- Rb2Pb(SeO3)2 (R-3m): r²SCAN cell volume per atom 19.0 Å3/atom
- Co2NiGa3 (Cmmm), (010) slab: RPBE CH3 adsorption energy (RPBE) 1.42 eV